First-principles data

| formula | space group | system | functional | remark | result |
|---|---|---|---|---|---|
| neptunium dodecaboride | Fm-3m, #225 | - | LDA | - | magnetization M 0.22 μ_B/atom |
| NbSn2PtTe8 | P3m1, #156 | - | r2SCAN+rVV10 | doubtful: it includes the strain energy of another functional's geometry | E_form -0.26 eV atom⁻¹ |
| Cs6OSe2 | P-3m1, #164 | - | LDA | - | electron effective mass 0.33 m_0 |
| strontium zirconium selenide | Pnma, #62 | under uniaxial strain of +0.5% in the [001] direction | r2SCAN | - | d_max from Sr to its first coordination shell 3.483 angstrom; average lateral strain -0.171 % |
| CaPb3 | Pm-3m, #221 | -3% equibiaxial strain in (001) | PBEsol | - | D_calc 9.773 g/cm^3; mean nearest-neighbour (NN) spacing 3.338 angstrom; shortest Pb nearest-neighbour distance 3.338 angstrom; d_max from Pb to its first coordination shell 3.455 angstrom; perpendicular strain ε_⊥ along the (001) normal 3.691 % |
| perovskite yttrium orthoscandate | - | - | PBEsol | - | volume 12.1 A^3/atom |
| Cs2NaTiCl6 | Fm-3m, #225 | external pressure of 3 GPa | PBEsol | - | volume 24.7 A^3/atom |
| InAlAsSb | P4/mmm, #123 | - | HSE06 | - | volume 23.2 A^3/atom |
| BaFe2N4O14 | C2/c, #15 | - | PBEsol+SOC | - | magnetization M 0.31 μ_B/atom |
| ZnHfO3 | R-3c, #167 | - | LDA | doubtful: it includes the strain energy of another functional's geometry | E_form -2.91 eV atom⁻¹ |
| KVCl6 | F-43m | +2% uniaxial strain along [111], other dimensions held | HSE06 | doubtful | electron effective mass 2.36 m_0 |
| SrTi3O7 | P21/m | -1% uniaxial strain along [100] | PBEsol | - | m_h* (harmonic average over directions) 2.158 m_0; elastic strain energy 0.689 meV atom⁻¹; uniaxial normal stress (compression negative) -1.650 GPa |
| Li5HCl4 | I4/mmm, #139 | under uniaxial strain of +1% in the [110] direction | PBEsol | - | theoretical VBM–CBM gap 4.53 eV |
| ZrTa6C7 | C2/m, #12 | +2% equibiaxial strain in (001) | PBEsol | - | volume 11.5 A^3/atom |
| Si3GeC4 | Amm2, #38 | external pressure of 3 GPa | r2SCAN0 | - | theoretical VBM–CBM gap 3.77 eV |
| ZrNiGe | P4/nmm, #129 | external pressure of 15 GPa | PBEsol+DMFT | - | largest persistent d-electron local moment in the paramagnet 0.109 μB; largest instantaneous d-shell moment m_inst 0.999 μB; quasiparticle mass enhancement 1/Z 1.273 |
| Hf2MnCo3 | R-3m, #166 | - | PBEsol+SOC | - | DOS near E_F (about ±0.2 eV) 1.144 states/eV per atom; max. atomic spin moment m_s 1.853 μB; maximum absolute local orbital moment 0.018 μB |
| SrSc2ZrO6 | P4/mmm, #123 | - | r2SCAN | - | E_form -3.15 eV atom⁻¹ |
| TiAl2 | I41/amd | - | PBEsol | - | DOS near E_F (about ±0.4 eV) 0.451 states/eV per atom |
| HfFe2Ge | Fm-3m | - | PBEsol | - | E_form -0.46 eV atom⁻¹ |
| RuAgCo | Pmm2, #25 | - | LDA (VWN) | - | DOS near E_F (about ±0.2 eV) 1.420 states/eV per atom; spin polarisation in the vicinity of the Fermi level -51.37 %; max. atomic spin moment m_s 1.757 μB |
| fluorotribromomethane | Pnma, #62 | external pressure of 6 GPa | HSE06+D3(BJ) | - | theoretical VBM–CBM gap 4.62 eV |
| Cs2ZnCdAs2 | P-4m2, #115 | - | PET-OMat-S (machine-learned potential) | - | K_0 13 GPa |
| MnPt6Ni | P4/mmm, #123 | - | r2SCAN | doubtful | E_form -0.30 eV atom⁻¹ |
| Pt6CoSi7 | P4/mmm | - | MACE-MPA-0 (machine-learned potential) | doubtful: it relaxed to a cell whose proportions differ from the given one's by over 8% | E_form -0.24 eV atom⁻¹ |
| ZnSiSbP | I212121 | - | MACE-MPA-0 (machine-learned potential) | - | Voigt–Reuss–Hill shear modulus 25.39 GPa; polycrystalline Young's modulus (Hill) 67.42 GPa; Hill-averaged Poisson ratio 0.328; aggregate compressional wave velocity V_P 4.773 km s⁻¹; polycrystalline transverse sound velocity 2.416 km s⁻¹; elastic Debye temperature θ_D 281.5 K |
| YLuCr2O8 | I-4m2 | spins ferromagnetic | PBEsol | - | volume 12.7 A^3/atom |
| Rb2AgLaCl6 | Fm-3m, #225 | +0.75% equibiaxial strain in (110) | PBEsol | - | volume 31.4 A^3/atom |
| Rh4AuMg3 | I41/amd, #141 | - | PET-MAD-S 1.6 (machine-learned potential) | - | volume 14.9 A^3/atom |
| Pt5Ni | P4/mmm, #123 | ferromagnetic (110) sheets with alternating magnetization | r2SCAN | - | volume 14.6 A^3/atom |
| Ni5CuGa4 | P4/mmm, #123 | -1.6% equibiaxial strain in (001) | PBEsol | - | volume 11.6 A^3/atom |
| Ti4IrCo | P4/mmm, #123 | - | PBEsol | doubtful | magnetization M 0.03 μ_B/atom |